Calculated properties

CaIrO3-type Ga2O3 (space group Cmcm) | DFT-PBEsol | relative energy E_rel (reference: R-3c structure): 246.1 meV/atom
cubic perovskite LaNiO3 | DFT (LDA) (remark: doubtful: it includes the strain energy of another functional's geometry) | relative energy E_rel (reference: R-3c structure): 11.50 meV/atom
KBe2BO3F2 (space group R32), started as C2 | rSCAN (remark: doubtful: it includes the strain energy of another functional's geometry) | relative energy E_rel (reference: R-3c structure): 0.010 meV/atom
CO2 (space group P4_2/mnm), P41212 before optimization | HISS (remark: doubtful: it includes the strain energy of another functional's geometry) | relative energy E_rel (reference: R-3c structure): -2.28 meV/atom
RbPbCl3 (space group I4/mcm) | DFT-r2SCAN | relative energy E_rel (reference: R-3c structure): -0.86 meV/atom
Ni3C (space group Pnma) | OFR2 (remark: doubtful: it includes the strain energy of another functional's geometry) | relative energy E_rel (reference: R-3c structure): 23.67 meV/atom
Ag2F3 (space group P4/mmm) | SCAN (remark: doubtful: it includes the strain energy of another functional's geometry) | relative energy E_rel (reference: R-3c structure): 74.12 meV/atom
BiNiO3 (space group Imma) | SCAN (remark: doubtful: it includes the strain energy of another functional's geometry) | relative energy E_rel (reference: R-3c structure): -77.04 meV/atom
A-type Sc2O3 | rigid-ion Morse (force field) | relative energy E_rel (reference: R-3c structure): 259.3 meV/atom
α-nitrogen (N), Pa-3 symmetry before optimization | LAK (remark: doubtful: it includes the strain energy of another functional's geometry) | relative energy E_rel (reference: R-3c structure): -0.49 meV/atom
CSe2 (space group Pa-3) | SCAN (remark: doubtful: it includes the strain energy of another functional's geometry) | relative energy E_rel (reference: R-3c structure): 936.4 meV/atom